The (110) surface of MnAlSi [P4/nmm] was studied in DFT (r2SCAN), where its WF equals 4.1 eV. Within DFT (r2SCAN), a (113) slab of Zr$_{9}$S [Fddd, #70] is found to have a WF of 3.4 eV. Within r²SCAN+rVV10, a (110) slab of Nb$_{2}$Ti [P2$_{1}$/m, #11] is found to have a WF of 4.3 eV. A (0001) slab of Be$_{4}$MgBa [P6/mmm, #191] was studied in DFT (PBEsol), where its WF equals 1.8 eV. A (101) slab of Sc$_{3}$Se$_{2}$S$_{2}$ [C2/m, #12] was studied in DFT (r2SCAN), where its WF equals 3.7 eV. Within DFT (PBEsol), a (10-12) slab of Nb$_{3}$HfC$_{4}$ [P-3m1, #164] is found to have a WF of 4.9 eV. A (001) slab of Hf$_{3}$CaS$_{6}$ [C2/m, #12] was studied in r²SCAN+rVV10, where its WF equals 2.0 eV. Within r²SCAN+rVV10, a (100) slab of GaZn$_{3}$Pt$_{4}$ [Pmmm, #47] is found to have a WF of 4.6 eV.